Calculated properties

r2SCAN meta-GGA run on (11-20)-oriented ordered Sc2In0.5Al0.5 surface in P-6m2, 7.4 Å slab finished: γ_surf = 1.3 J m-2
SG4 run on V5GaGe2 in C2/c, neutral antisite Ge on the Ga sublattice (Ge_Ga), pure-element reservoirs, 32-atom supercell (remark: doubtful: it includes the strain energy of another functional's geometry) finished: E_form = -0.5 eV
r2SCAN meta-GGA run on TaSn2S4Se2, sheet finished: work function Φ = 5.5 eV
HSE06 hybrid DFT run on MgPdAuZn, (110)-oriented film, thickness ≈ 13 Å finished: work function Φ = 4.3 eV
DFT (PBEsol) run on TlCO2H, (001)-oriented film, thickness ~9 Å, Se replacing the outermost O atoms finished: out-of-plane distance between the outermost atoms = 8.818 Å, distance from a substituted site to the nearest host atom in the film = 1.854 Å
PBEsol+D3(BJ) run on (001)-oriented rock-salt NaCl surface, 8.4 Å slab finished: γ_surf = 0.4 J m-2 [measured: surface energy = 0.3 J/m² ((001) face, extrapolated to 0 K, cleavage or contact angle)]
DFT-LDA run on La2PTe in R-3m finished: density of states within about 0.4 eV of the Fermi energy = 0.389 states/eV per atom
DFT (PBEsol) run on SrMgRh4 in F-43m, Cu replacing Rh (Cu_Rh), 25% Cu doping finished: density of states within about 0.4 eV of the Fermi energy = 0.952 states/eV per atom
HSE06 hybrid DFT run on TaNb11 in Immm, (001) surface, 4.9 Å film finished: computed VBM–CBM gap = 0.0 eV
PET-OMat-S (machine-learned potential) run on IrCo4 in I4/m (remark: without LO-TO splitting) finished: highest-frequency Γ mode without LO–TO splitting = 227 cm⁻¹
PET-OMat-S (machine-learned potential) run on TiTa2Nb5C4 in P3m1, Mn replacing Ti (Mn_Ti), 1-in-4 replacement finished: ΔE_sub = 1.3 eV
HSE12s run on AuCuAl in Ama2, In replacing Au (In_Au), 1-in-12 replacement finished: density of states within about 0.4 eV of the Fermi energy = 0.207 states/eV per atom
r2SCAN meta-GGA run on Fr2KAlCl6 in Fm-3m, Cs replacing K (Cs_K), 1-in-4 replacement finished: lattice parameter a = 10.82 Å, mean dopant–neighbour distance over the 6 closest atoms = 3.137 Å, change in average atomic volume = 3.417 %
DFT (PBEsol) run on RhFeNi2O6 in R3, neutral Ni-on-Rh antisite, 40-atom cell, from the pure elements (remark: doubtful) finished: E_form = -0.4 eV
HSE06 hybrid DFT run on beta-MgMoO4, Ga replacing Mg (Ga_Mg) (site 2 of 2), 25% Ga doping (remark: doubtful: differences from other cells or methods may come from unequal k-meshes, smearings or other settings) finished: highest spin magnetic moment among all atomic sites = 0.459 Bohr magnetons
vdW-DF-C09 run on Ca2IrPt3Si4 in C222, Ti replacing Ca (Ti_Ca), 1-in-6 replacement (remark: doubtful: it includes the strain energy of another functional's geometry) finished: ΔE_sub = 1.8 eV
HSE12s run on Ba3CaRu2O9 in P-3m1, Hf replacing Ba (Hf_Ba) (site 1 of 2), 1-in-6 replacement finished: density of states within about 0.4 eV of the Fermi energy = 0.260 states/eV per atom
rMS-RPBEl run on (010)-oriented Ga2Al3AsSb4 surface in Cm, 4.3 Å slab finished: computed direct band gap = 1.614 eV
r2SCAN+D4 run on (110)-oriented AuAlS2 surface in P2/c, 15.7 Å slab finished: CBM depth below vacuum = 5.1 eV
HSE06 hybrid DFT run on (110)-oriented Ba3Mg2 surface in P4/mmm, 9.1 Å slab finished: density of states within about 0.2 eV of the Fermi energy = 1.091 states/eV per atom
HSE06 hybrid DFT run on Ca2Cu3ZnGe4 in P-4m2, neutral Ca vacancy, 30-atom cell finished: density of states within about 0.4 eV of the Fermi energy = 0.300 states/eV per atom
DFT (PBEsol) run on ordered InP0.75As0.25 in P-4m2, neutral In vacancy (V_In) (next to 4 P), 32-site supercell finished: computed occupied-unoccupied gap = 0.000 eV
DFT (PBEsol) run on HfZr4Zn3 in P4/mmm, Ta replacing Zr (Ta_Zr) (next to 4 Hf, 4 Zn and 4 Zr), 1-in-16 replacement finished: density of states within about 0.4 eV of the Fermi energy = 0.824 states/eV per atom
SevenNet-0 (machine-learned potential) run on BeHg4S5 in I-4 finished: second-order elastic constant C44 = 25.83 GPa, Γ-point frequency of the computational cell's topmost phonon branch = 486.0 cm⁻¹, Poisson's ratio (Hill) = 0.344, longitudinal sound speed in the polycrystalline material = 3.353 km s⁻¹, polycrystalline transverse sound velocity = 1.635 km s⁻¹, ΘD (elastic) = 190.0 K